Compound; Symmetry; Case; experimental value; Method; Remark; Result
orthorhombic scandium chromium carbide ScCrC2 (011); #59; -; -; r2SCAN; -; specific surface energy 2.00 J/m2
BiNiO3; P21/c; -; -; r2SCAN+rVV10; -; "bandwidth of hyperbolic dispersion 0.00 eV; C*_ab 6; lightness in CIE L*a*b* colour space 59; red–green coordinate a* 2; b* component in CIE L*a*b* color space 6; solar absorptance of a flat surface 64 %"
tetragonal BeCu2GeS4; #82; -; -; r2SCANh; -; atomic volume 17.1 Å^3/atom
orthorhombic ErNiAl4 intermetallic; #63; -; -; r2SCAN; -; atomic volume 16.7 Å^3/atom
trigonal SnSiTe3; #162; -; -; Boltzmann equation in r2SCAN+rVV10; "without scattering by electrons; metallic, and in good metals electrons carry most of the heat; the lattice part leaves out scattering by electrons, so may be too high"; "lowest directional κ_L at 300 K (r2SCAN, phonon BTE) 0.95 W/m-K; BTE-calculated mean phonon thermal conductivity κ_ph at 300 K using the r²SCAN functional 2.09 W/m-K"
hexagonal PrCuCd intermetallic; #189; -; -; r2SCAN; -; "mass density 7.77 g/cm^3; energy relative to competing phases 17 meV/atom; DOS at E_F 0.87 per eV per atom"
cubic thallium zinc chloride Tl6ZnCl8; #225; -; -; HSE06; -; computed band gap E_g 3.58 eV
BaPd2Al; Pmmn; -; -; r2SCAN; -; ΔH_f -0.77 eV atom⁻¹
hexagonal LaHg2 intermetallic; #191; -; -; r2SCAN+D4, with independent particles; -; "optical constant k of the film at 248 nm 2.12; film refractive index at 248 nm 1.46"
orthorhombic Ti3Mo13 intermetallic; #38; -; -; r2SCAN+rVV10, for the best-conducting or the mean polarisation; above a zero of ε1 at 2.96 eV that is too damped to count; lowest plasmon energy for the electric field along the most conductive direction or averaged over directions 11.16 eV
orthorhombic Mn3B2O6; #58; -; -; r2SCAN; -; "largest atomic magnetic moment 4.20 μ_B; saturation magnetisation μ_0M_s 0.00 T; energy by which FM order is favored over the best competing order -35 meV per magnetic atom"
cubic lithium calcium telluride LiCa3Te4; #221; -; -; r2SCAN+rVV10, from the Fermi surface; -; average Drude plasma frequency 1.93 eV
LaNi2Si2; C2/c; -; -; r2SCAN, from the Fermi surface; -; average Drude plasma frequency 3.45 eV
MnIn6Bi2; Amm2; -; -; r2SCAN+rVV10; -; magnetic moment 0.00 Bohr magnetons per atom
tetragonal Ga2CuAsSe2; #119; temperature: 300, grain: 1; -; Boltzmann equation in the hybrid HSE06; -; "orientationally averaged κ_ph at T = 300 K from the BTE with HSE06 force constants 8.51 W/m-K; κ_L along the lowest-κ direction at 300 K (HSE06, BTE) 6.15 W/m-K; max-to-min anisotropy ratio of the phonon thermal conductivity at 300 K from HSE06 BTE calculations 1.58; mean relative phonon linewidth at 300 K (BTE, HSE06) 1.50 %; relative coherence contribution to the lattice thermal conductivity at 300 K (BTE, HSE06) 1.00 %; average lattice thermal conductivity at 300 K for a grain size of 1 nm (BTE, HSE06) 0.420 W/m-K"
rhombohedral GaSn2Bi intermetallic; #160; -; -; r2SCAN+rVV10; -; magnetic moment 0.00 Bohr magnetons per atom
NaCaBi; P-62m; (20-21) surface; -; r2SCAN; -; specific surface energy 0.55 J/m2
tetragonal CrSbO4; #109; -; -; r2SCAN+U; -; atomic volume 10.8 Å^3/atom
monoclinic ZnAs2; -; -; density 5.08 g/cm³; r2SCAN+rVV10; -; "mass density 5.19 g/cm^3; energy relative to competing phases -73 meV/atom; crystal binding energy relative to isolated atoms 2.80 eV atom⁻¹"
rhombohedral erbium silver oxide ErAgO2; #166; -; -; HSE06; 4f levels left out; computed band gap E_g 3.68 eV
N2S3O; Cc; -; -; DD-r2SCANH; -; difference between the lowest direct and fundamental band gaps (E_dir − E_g) in DD-r2SCANH 0.11 eV
orthorhombic yttrium gallium sulfide Y2GaS; #63; temperature: 300, grain: 1; -; r2SCAN+rVV10; "without scattering by electrons; metallic, and in good metals electrons carry most of the heat; the lattice part leaves out scattering by electrons, so may be too high"; "maximum directional lattice thermal conductivity at 300 K from the Boltzmann transport equation with r2SCAN 16.52 W/m-K; isotopically pure average lattice thermal conductivity at 300 K (r2SCAN, BTE) 12.44 W/m-K; r2SCAN phonon thermal conductivity in the a direction at 300 K from Boltzmann transport theory 13.52 W/m-K; lattice thermal cond. κ_latt ∥ b (T = 300 K, r2SCAN, Boltzmann eq.) 6.68 W/m-K; κ_ph ∥ c (300 K, BTE, r2SCAN) 16.52 W/m-K"
trigonal BiSb2S3; #164; -; -; r2SCAN+rVV10; only rough, in a semimetal; plasma frequency anisotropy ω_p,mid/ω_p,max along the principal axes 1
tetragonal PdPt4 intermetallic; #87; -; -; r2SCAN; -; "mass density 19.37 g/cm^3; energy relative to competing phases 3 meV/atom; crystal binding energy relative to isolated atoms 5.39 eV atom⁻¹; DOS at E_F 1.73 per eV per atom"